First-principles data

1. Co$_5$Ni$_3$ [Cmmm], Rh incorporated on the Co sublattice (RhCo) (site 1 of 3), 1 out of 20: PET-OMat-S (machine-learned potential) substitutional energy 0.11 eV
2. Ag$_2$CdGeS$_2$Te$_2$ [C2]: revPBE0 (remark: doubtful: it includes the strain energy of another functional's geometry) excess enthalpy over a mechanical mixture of I$\bar{4}$ Ag$_2$CdGeTe$_4$ and I$\bar{4}$ Ag$_2$CdGeS$_4$ 30.43 meV atom⁻¹
3. CrP$_4$ (chromium tetraphosphide) [C2/c], (001) face, 7.9 Å thick film: GGA-PBEsol (remark: doubtful) mean nearest-neighbour (NN) spacing 2.204 angstrom, separation of the film's two opposite outermost atomic planes 6.338 angstrom, minimum distance between any two atoms 2.181 angstrom
4. Cd$_2$HgS$_2$Te [Imm2], (010) face, 12.9 Å thick film: HSE06 hybrid DFT valence band maximum below the vacuum level 5.50 eV
5. Ga4Al4N7P [Cm], neutral Ga vacancy (site 2 of 4), 32-atom cell: GGA-PBEsol (remark: doubtful: the moment doesn't fit the electron count, so bands are partly filled on this k-mesh) net spin magnetization integrated over the cell 1.984 Bohr magnetons, highest spin moment of any atom 0.441 Bohr magnetons
6. IrCu7 [Fm-3m], neutral Cu-on-Ir antisite, 32-atom cell: r2SCAN+SOC electronic density of states near the Fermi level (within about 0.4 eV) 0.417 states/eV per atom
7. AgPt [R$\bar{3}$m], (10$\bar{1}$1) face, 4.8 Å thick film: HSE06 hybrid DFT electronic density of states near the Fermi level (within about 0.2 eV) 0.603 states/eV per atom
8. beta′-molybdenum trioxide, Co incorporated on the Mo sublattice (CoMo) (site 1 of 2), 1 out of 8: r2SCAN+rVV10 (remark: doubtful: it includes the strain energy of another functional's geometry) substitutional energy 7.98 eV
9. BaIn$_2$Te$_4$ [P4/nbm]: HSE06 hybrid DFT lattice parameter along the a axis 8.663 angstrom, lattice parameter c 7.174 angstrom, crystal density 5.412 g/cm^3, mean nearest-neighbour (NN) spacing 2.928 angstrom, minimum distance between any two atoms 2.805 angstrom
10. OSY [Cmce], (110) face, 5.1 Å thick film: HSE06 hybrid DFT mean nearest-neighbour (NN) spacing 2.071 angstrom, separation of the film's two opposite outermost atomic planes 4.543 angstrom, minimum distance between any two atoms 2.007 angstrom
11. GaRu$_2$Sc$_4$Sn [R$\bar{3}$m], Al incorporated on the Ga sublattice (AlGa), 1 out of 4: HSE06 hybrid DFT substitutional energy 0.19 eV
12. NbPt$_3$ [I4/mmm], Pd incorporated on the Pt sublattice (PdPt) (site 1 of 2), Pd doping level: 16.7%: GGA-PBEsol electronic density of states near the Fermi level (within about 0.4 eV) 0.526 states/eV per atom
13. BiFeO$_4$ [Cmmm]: GGA-PBEsol electronic density of states near the Fermi level (within about 0.4 eV) 0.453 states/eV per atom, spin polarization P close to the Fermi level -42.21 %, highest spin moment of any atom 2.186 Bohr magnetons
14. AlAs$_4$In$_3$ [P$\bar{4}$m2]: HSE06 hybrid DFT calculated largest energy gap near the Fermi level 0.878 eV, calculated energy gap between occupied and unoccupied states 0.878 eV
15. CaLa$_4$MgSe$_6$ [P2/m]: r2SCAN meta-GGA mean atomic volume 26.9 Å³ per atom
16. Sr$_2$SnO$_4$ (strontium orthostannate) [P4$_2$/ncm], Cr incorporated on the Sn sublattice (CrSn), 1 out of 4: GGA-PBEsol net spin magnetization integrated over the cell 2 Bohr magnetons, highest spin moment of any atom 1.713 Bohr magnetons
17. AsF$_5$K$_2$O [I4mm]: HSE06 hybrid DFT enthalpy of formation -2.43 eV per atom
18. GaIn$_2$Mg [F222]: GGA-PBEsol mean atomic volume 22.0 Å³ per atom
19. C$_5$Nb$_4$Ta [R$\bar{3}$m], neutral vacant C site (VC) (site 2 of 3), 40-atom simulation cell: r2SCAN+SOC electronic density of states near the Fermi level (within about 0.4 eV) 0.358 states/eV per atom
20. Ca3N2 [C2/m], C substituting for N (site 2 of 3), 1 in 12: DD-r2SCANH calculated largest energy gap near the Fermi level 2.143 eV, calculated energy gap between occupied and unoccupied states 2.143 eV, net spin magnetization integrated over the cell 1 Bohr magnetons, highest spin moment of any atom 0.680 Bohr magnetons [measured: undoped Ca3N2 (α, anti-bixbyite, Ia-3): band gap 1.55 eV]
21. Fe$_4$Ni [R$\bar{3}$m], (0001) face, 10.0 Å thick film: SOGGA E$_{vac}$ − E$_F$ 4.73 eV
22. TiMoCu [P4/nmm], (100) surface, 7.8 Å film: r2SCAN+D3(BJ) E$_{vac}$ − E$_F$ 3.63 eV
23. AgCsKSb [P2$_1$/m], neutral Sb interstitial ($\mathrm{Sb_{i}}$), 32 atoms per supercell, pure elements as reference: GGA-PBEsol ΔE$_f$ 1.18 eV
24. HgSeSn [P3m1], Ga incorporated on the Sn sublattice (GaSn), 1 out of 9: r2SCAN meta-GGA lattice parameter along the a axis 4.186 angstrom, lattice parameter c 5.574 angstrom, mean dopant–neighbour distance over the 6 closest atoms 2.829 angstrom, change in cell volume per atom -3.071 %
25. SnGe2 [Imma]: r2SCAN+rVV10 electronic density of states near the Fermi level (within about 0.2 eV) 0.052 states/eV per atom
26. AsN$_2$U$_2$ [P$\bar{3}$m1], (11$\bar{2}$0) face, 7.6 Å thick film: GGA-PBEsol E$_{surf}$ 1.63 J/m²
27. Al$_2$GeLa$_2$ [Cmcm], (100) face, 8.2 Å thick film: r2SCAN+SOC (remark: doubtful: the cells may differ in a second way, such as a distortion that only some of them made, so their differences needn't come from the stated change) electronic density of states near the Fermi level (within about 0.2 eV) 0.497 states/eV per atom
28. Al$_3$CoNiRh [P4mm], (110) face, 4.1 Å thick film: r2SCAN meta-GGA electronic density of states near the Fermi level (within about 0.2 eV) 0.506 states/eV per atom, spin polarization P close to the Fermi level -13.47 %, highest spin moment of any atom 1.242 Bohr magnetons
29. AlTi$_2$W [Fm$\bar{3}$m], (110) face, 4.5 Å thick film: r2SCAN meta-GGA mean nearest-neighbour (NN) spacing 2.631 angstrom, separation of the film's two opposite outermost atomic planes 2.622 angstrom, minimum distance between any two atoms 2.597 angstrom
30. Os$_2$Sm [P6$_3$/mmc], (10$\bar{1}$0) face, 13.7 Å thick film: GGA-PBEsol E$_{surf}$ 1.95 J/m²
31. Ga$_4$PtRu$_2$ [I4/mmm], Ir incorporated on the Pt sublattice (IrPt), 1 out of 4: TM electronic density of states near the Fermi level (within about 0.4 eV) 0.360 states/eV per atom
32. BBaF$_5$ [Pmn2$_1$], (100) face, 7.4 Å thick film: HSE06 hybrid DFT electron affinity χ 1.41 eV